Simulation summary

PbGeSi4N8 (space group R3m, #160) by DFT-LDA => harmonic average of the effective mass of holes over crystal directions 0.941 mₑ